- SrCu4Si in Cmmm, orthorhombic: DFT (r2SCAN) G-modulus 44 GPa, modulus of elasticity 116 GPa
- Tl3AsO4 in P63, hexagonal: DFT (r2SCAN) G-modulus 9 GPa, modulus of elasticity 21 GPa
- LaMgCu2 in P63/mmc, hexagonal: DFT (r2SCAN) G-modulus 24 GPa, modulus of elasticity 62 GPa
- Zr2CuSi4 in Cmcm, orthorhombic: DFT (r2SCAN) G-modulus 98 GPa, modulus of elasticity 238 GPa